r²SCAN+rVV10 run on EuNi2Sb2 in I4/mmm, No. 139, (001) surface plane finished: work function = 2.74 eV
DFT-r2SCAN run on cementite-type Pd3P, (021) surface plane finished: work function = 4.90 eV
DFT-r2SCAN run on PrIrAl4Si2 in P4/mmm, No. 123, (102) surface plane finished: work function = 4.29 eV
DFT-r2SCAN run on rock-salt DySe, (100) surface plane finished: work function = 2.72 eV
DFT-r2SCAN run on SrIr2 in Fd-3m, No. 227, (100) surface plane finished: work function = 3.27 eV
r²SCAN+rVV10 run on CuPtTe4 in P2/m, No. 10, (100) surface plane finished: work function = 4.95 eV
DFT-r2SCAN run on Rh2Zn3Sn2 in P63/mmc, No. 194, (10-11) surface plane finished: work function = 4.38 eV
DFT-r2SCAN run on Ba3Ru2O9 in R-3c, No. 167, (10-14) surface plane finished: work function = 4.79 eV
DFT-r2SCAN run on Ba2AlGe2 in Immm, No. 71, (100) surface plane finished: work function = 1.60 eV
DFT-r2SCAN run on Ni3Sn in P63/mmc, (10-10) surface, no spin finished: work function = 4.50 eV
r²SCAN+rVV10 run on Hf2OsIr in Fm-3m, (111) surface finished: work function = 3.89 eV
DFT-r2SCAN run on MgPdAl in Imma, No. 74, (121) surface plane finished: work function = 4.18 eV